Calculated properties

PET-OMAD-S (machine-learned potential) gives the (010) surface of PbBi [P21/m] (17.9 Å film) (remark: doubtful) a surface energy of 0.4 J/m2.
GGA-PBEsol predicts that the (11-20) surface of PtAu [P-6m2] (5.6 Å film) has a surface energy of 1.7 J/m2.
PET-OMAD-S (machine-learned potential) predicts that the (001) surface of MgAg2 [Cmcm] (4.8 Å film) has a surface energy of 0.9 J/m2.
MACE-MPA-0 (machine-learned potential) predicts that a (001) slab of cadmium metastannate (CdSnO3) [Pnma] (d_slab = 11.0 Å) has a surface energy of 1.1 J/m2.
r²SCAN predicts that the (010) PtPdSi2 surface [Pmn21] (d_slab = 11.1 Å) (remark: doubtful: it includes the strain energy of another functional's geometry) has a surface energy of 1.6 J/m2.
GGA-PBE gives the (10-10) ZrAlN2 surface [P-3m1] (d_slab = 5.2 Å) a surface energy of 1.6 J/m2.
SevenNet-l3i5+D3(BJ) (machine-learned potential) predicts that a (100) slab of zirconium titanate (ZrTiO4) [I-4m2] (d_slab = 3.9 Å) has a surface energy of 0.8 J/m2.
GGA-PBEsol gives the (10-10) HfZr2N3 surface [P-3m1] (d_slab = 11.1 Å) a surface energy of 2.8 J/m2.